At the GGA-PBEsol level, the (112̄0) surface plane of ZrTa₂SiC₄ (P3m1, #156) (6.7 Å film) shows a computed smallest direct gap of 0.277 eV.

According to HSE06 hybrid DFT, the (100) surface of Ba2OHI (C2/m) (12.2 Å film) has a computed smallest direct gap of 4.098 eV.

According to HSEsol, Sc₂S₂BrI (Pmm2, #25) has a computed smallest direct gap of 2.756 eV.

At the HSE06 hybrid DFT level, BaHfWN₄ (P2₁/m, #11) shows a computed smallest direct gap of 3.060 eV.

According to HSE12s+SOC, ZnBi₂O₄ (C2/m, #12) has a computed smallest direct gap of 3.495 eV and a hole mass (harmonic mean over directions) of 1.168 m_e.

At the r2SCAN meta-GGA level, the (101) surface of AgPbSeF (P4/nmm) (11.2 Å film) shows a computed smallest direct gap of 1.266 eV.

At the HISS level, a (11-20) film of CdInPSe (about 8 Å thick (on the ordered crystal's own axes), with As for the outermost P) shows a computed smallest direct gap of 2.379 eV.

According to HSE06 hybrid DFT, ZnTe (zinc telluride) (P4₂/mnm, #136) has a computed smallest direct gap of 2.247 eV. Measurements on ZnTe (F-43m) find a band gap of 2.26 eV (298 K).